DFT results

r²SCAN on HSE06 geometries gives a Fe substitutional on In (Fe_In) in c-indium sesquioxide (charge +1, spin 2, on the In site with 6 O at a mean 2.19 Å, about C2 symmetry, nucleus: In with 6 O at 2.16 to 2.32 Å, 3.81 Å from the atom with the most spin, mean of 2 alike) (remark: the isotropic part lacks core polarization) an A_iso(¹¹⁵In) of 8.47 MHz and an axial component of the ¹¹⁵In hyperfine tensor, (A∥ − a_iso)/2 of 0.61 MHz.